{"formula": "β-Si3N4", "sg": "P63/m, No. 176", "case": "Al_Si–H_i complex, net spin moment: 1 μB for charge -1, 0 μB for charge -2", "xc": "DD-r2SCAN", "remark": "one charge is never the lowest (negative U); it has rearranged away from the named sites; the pair isn't bound at some charges", "generalised configuration coordinate offset ΔQ between the -1 and -2 charge states [amu^½ Å]": 2.93, "maximum atomic displacement between charge states -1 and -2 [Å]": 0.81}
{"formula": "reaction Ru(PhEt)(chd)(g) + 5/2 (CH3)3CNH2(g) → Ru(s) + 43/4 C2H4(g) + 5/2 HCN(g)", "case": "PhEt: ethylbenzene, chd: 1,3-cyclohexadiene", "xc": "ωB97M-V with measured sublimation enthalpies", "remark": "this method missed its lab check", "heat of reaction at 298 K (ΔH) [eV]": 10.37}
{"formula": "CHCHC/Ir(100)", "xc": "RPBE//rev-vdW-DF2", "remark": "the same calculation in rev-vdW-DF2 missed its lab check", "formation energy ΔE_f with respect to gaseous CH4 and H2 [eV]": 3.67}
{"formula": "hydroxylated α-Al2O3(0001) slab carrying 15.3 bridging OH groups per square nanometer of surface", "case": "C atom (bonded to H and 2 C; one of 3 alike) of intact adsorbed In(acac)3, adsorbate coverage of 0.73 per nm²", "xc": "PBEsol ΔSCF on r2SCAN+rVV10 geometries", "remark": "not checked against measurements", "core-level C 1s binding-energy shift (relative to C bonded to H and 2 C in gaseous In(acac)3) [eV]": -0.79}
{"formula": "a-InGaZnO (In:Ga:Zn = 1:2:1)", "case": "O atom (neighbours Zn at 1.97 Å (which has 5 O), In at 2.06 Å (5 O), In at 2.12 Å (6 O)), quenched, defect-free, sample ID 7, 1 eV broadening applied, energy calibrant: measured ZnO peak", "xc": "r2SCAN with a full core hole", "remark": "such values missed their lab check; a learned potential made the glass", "rising-edge energy at 0.25 Mb in the O K-edge absorption spectrum [eV]": 531.10, "E_centroid (O K-edge XAS, 528–548 eV) [eV]": 538.30, "O K-edge XAS peak position (1st of 4 peaks) [eV]": 532.9, "O K-edge XAS peak position (peak 2 of 4) [eV]": 536.1, "position of the 3rd of 4 oxygen K-edge X-ray absorption peaks [eV]": 539.0, "location of the 4th of 4 maxima in the O K-edge absorption cross-section [eV]": 545.4}
{"formula": "hexagonal VSi2", "sg": "P6222, No. 180", "case": "freestanding 1.05 nm thick membrane with (0001) surface orientation, made, 5-layer slab", "xc": "RPBE on rescaled r2SCAN geometries", "largest atomic moment, m_max [Bohr magnetons]": 1.22, "lowest signed atom-resolved magnetic moment (positive along the largest moment) [Bohr magnetons]": -0.01, "sum of local magnetic moments per 15-atom cell [Bohr magnetons]": 2.83}
{"formula": "oxygen vacancy near the a-Y2O3/a-SiO2 interface", "case": "interface 1, depth 4.3 Å into a-SiO2, 2 silicon neighbors", "xc": "DFT-HSE06", "remark": "one site in one model; not converged with the cell's size; this method missed its lab check", "thermodynamic charge-state transition energy (+2/0) measured from the valence band top of amorphous Y2O3 [eV]": 1.60, "thermodynamic transition level (+2/0), energy below the conduction band minimum of amorphous Y2O3 [eV]": 3.55, "thermodynamic charge-state transition energy (+2/0) measured from the valence band top of amorphous SiO2 [eV]": 3.03, "thermodynamic transition level (+2/0), energy below the conduction band minimum of amorphous SiO2 [eV]": 4.45}
{"formula": "unsupported (0001) film of hexagonal (P-3m1) La2O3, 4 cation layers thick", "case": "hkl for a 3.9 × 3.9 × 6.1 Å cell, 2×2 in-plane cell, +3 NH3 per face per 53 Å²", "xc": "r2SCAN+rVV10", "remark": "not checked against measurements; sensitive to the arrangement of H; the k-mesh can miss a band edge", "average bulk-based EA of the two surfaces [eV]": -0.39}
{"formula": "GaMe3 adsorbed on fluorinated monoclinic ZrO2(001), with 7.5 bridging F per nm²", "case": "0.93 intact molecules per nm²", "xc": "r2SCAN+rVV10", "total Bader charge summed over the adsorbate atoms, net of nuclear charge [e]": 0.07, "ΔE_vac on adsorption [eV]": -0.01}
{"formula": "bulk InP (F-43m) in which 3.12% of the indium sites are occupied by yttrium (impurity density 6.1×10²⁰ cm⁻³)", "case": "periodically arranged neutral impurities, cell dimensions from r2SCAN+rVV10 for the undoped crystal, no spin-orbit interaction", "xc": "LAK on r2SCAN geometries", "remark": "not checked against measurements", "valence-band shift ΔE_v relative to the undoped crystal, aligned at the host cores [eV]": -0.058, "unfolded spectral weight of the valence band maximum [%]": 97, "proportion of the VBM wavefunction residing on Y [%]": 1.9, "conduction-band shift ΔE_c relative to the undoped crystal, aligned at the host cores [eV]": 0.048, "retained spectral weight at the conduction band minimum (CBM) [%]": 95, "Y character at the bottom of the conduction band [%]": 0.2}
{"formula": "second intermediate in the aqueous cleavage of the Ge-O bond of Ge(OH)3-OSiH3 (a cluster model of SiGe's oxide) by acid hydrolysis with H3O⁺", "case": "4 further explicit waters, etchant at 1 mol/L, associative path; at this point: adduct", "xc": "B3LYP-D4/C-PCM", "interatomic distance r(Ge-O) for the bond to the departing group [Å]": 1.964}
{"formula": "amorphous Ga-Zn oxide (Ga:Zn = 5:1)", "case": "O atom (bonded to 3 Ga; 3.87 Å from the defect) at interstitial H (charge +1; as a hydroxyl; nearest metals Ga at 2.3 Å, Ga at 2.4 Å, Ga at 2.6 Å, Zn at 2.6 Å and Ga at 3.1 Å)", "xc": "DFT-r2SCAN", "remark": "not checked against measurements; a learned potential made the glass; without the cell's charged background, about 0.2 eV higher per unit of positive charge; with the core hole its sign may differ", "ΔE_B(O 1s, initial state) with respect to the pristine-film O average [eV]": 0.16, "initial-state oxygen 1s core-electron binding energy minus that of the same atom without the defect [eV]": 0.19}
{"formula": "layered hexagonal (held flat) AlN with In on 8.33% of the cation sites and Lu on 8.33% of the cation sites", "case": "stress-free, one quasi-random Al40In4Lu4N48 cell", "xc": "r2SCAN+rVV10", "cell volume per cation [Å3]": 21.21, "c/a axial ratio": 1.276}
{"formula": "HfO2", "case": "primary O recoil, monoclinic baddeleyite, a < b < c, β = 99°, bonded to 4 Hf, 192-atom supercell at 0 K, recoil along [-0.2 -0.29 -1], 33° from pointing at a bonded neighbour, impact parameter 0.9 Å to the O atom 2.5 Å ahead", "xc": "r2SCAN molecular dynamics", "greatest distance of the primary recoil atom from its original site for an initial kinetic energy of 39.1 eV [Å]": 4.62, "greatest distance of the primary recoil atom from its original site for an initial kinetic energy of 42.8 eV [Å]": 4.03}
{"formula": "amorphous ternary oxide containing indium and zinc in a mole ratio of 5 to 1", "case": "O atom (bonded to 2 In and 2 Zn; 3.20 Å from the defect) at interstitial H (charge -1; as a hydroxyl; nearest metals Zn at 2.4 Å, Zn at 2.4 Å, Zn at 2.5 Å, In at 2.5 Å and In at 3.1 Å)", "xc": "LAK on r2SCAN geometries", "remark": "such values missed their lab check; a learned potential made the glass; metals trap two of the electrons, and in HSE06 such forms are almost never as stable as charge +1; includes a lasting rearrangement of the glass", "electric quadrupole coupling constant C_Q of the O-17 nucleus [MHz]": -2.03}
{"formula": "wurtzite GaN", "sg": "P63mc, No. 186", "case": "Be_Ga–F_i complex, charge state 0, C1 symmetry", "xc": "PBEsol at r2SCAN's lattice", "F-N bond distance at the defect site [Å]": 1.541, "Be-F bond distance at the defect site [Å]": 1.625}